r²SCAN gives trigonal Ag$_2$CuPt$_3$ [P$\bar{3}$m1] a density of 15.72 g/cc, an energy relative to competing phases of 5 meV per atom, a cohesive energy of 4.56 eV/atom and a density of states at the Fermi energy of 0.38 per eV per atom.

GGA-PBEsol predicts that tetragonal Pt$_6$Ni$_3$Co$_2$ [I4/mmm] has a density of 16.88 g/cc, an energy relative to competing phases of 8 meV per atom and a density of states at the Fermi energy of 1.26 per eV per atom.